DFT results

## stibnite (Sb$_{2}$S$_{3}$), interstitial fluorine
HSE06 hybrid DFT results
remark: the guest may have taken a host atom's site
nearest-neighbour distance d$_{NN}$ of F (neighbour: Sb), charge +5: 1.97 Å
nearest-neighbour distance d$_{NN}$ of F (neighbour: Sb), charge +3: 1.98 Å